| Compound | Case | Theory | Remark | EB(Co 2p3/2) (EF = 0, calibrated to one experimental line) [eV] |
|---|---|---|---|---|
| pristine Co(0001) | surface Co atom (bonded to 9 Co, and to Cl of the adsorbate; 0.1 Å above the adsorbate-free surface's top heavy atom; one of 3 alike) beside adsorbed atomic Cl, adsorbed at an areal density of 1.19/nm² | PBEsol ΔSCF on r²SCAN+rVV10 geometries | its calibration, in a metal, may not carry over; about the mean of a spin-split line | 778.14 |
| bare CoSi2(111), ending in a Si-Co-Si trilayer | surface Co atom (bonded to 7 Si, and to W of the adsorbate; 0.3 Å below the adsorbate-free surface's top heavy atom) beside reacted WCl6 (split into Cl5W (on Co and Si) and Cl (on Si)), coverage 0.91 per nm² | r²SCAN ΔSCF on r²SCAN+rVV10 geometries | its lab check passed, but had no case like this; its calibration, in a metal, may not carry over; other products may be lower | 778.88 |